Simulation summary

DFT-LDA run on B1 ScSe, -2% biaxial strain in the (001) plane finished: lowest q = 0 optical phonon frequency ν_opt (minus sign if imaginary) = 245.4 cm⁻¹
DFT (PBEsol) run on monoclinic Cu3Pd2 in C2/m, no. 12 finished: lowest q = 0 optical phonon frequency ν_opt (minus sign if imaginary) = 138.5 cm⁻¹, EPC constant λ = 0.086, electron mean free path (EMFP) at room temperature = 40.96 nm
r2SCAN meta-GGA run on monoclinic Zn2CdMgBa2Se6 in C2/m, no. 12, -0.8% biaxial strain in the (010) plane finished: lowest q = 0 optical phonon frequency ν_opt (minus sign if imaginary) = 41.55 cm⁻¹, average high-frequency dielectric constant = 6.073, direction-averaged n(0) = 2.464
rVV10 run on AlGaTe3 in Cmc21 finished: lowest q = 0 optical phonon frequency ν_opt (minus sign if imaginary) = 32.34 cm⁻¹
PET-OMat-S (machine-learned potential) run on cubic PdMo3 in Pm-3n, no. 223 finished: lowest q = 0 optical phonon frequency ν_opt (minus sign if imaginary) = 102.6 cm⁻¹
SevenNet-l3i5 (machine-learned potential) run on orthorhombic Al3InAs4 in Pmm2, no. 25 finished: lowest q = 0 optical phonon frequency ν_opt (minus sign if imaginary) = 62.48 cm⁻¹
PET-OMat-S (machine-learned potential) run on orthorhombic SnZn2Ti2 in Cmmm, no. 65 finished: lowest q = 0 optical phonon frequency ν_opt (minus sign if imaginary) = 76.08 cm⁻¹
r2SCAN+rVV10 run on triclinic NiO2F2 in P-1, no. 2, +2.4% uniaxial strain along [010], other dimensions held finished: lowest q = 0 optical phonon frequency ν_opt (minus sign if imaginary) = 158.9 cm⁻¹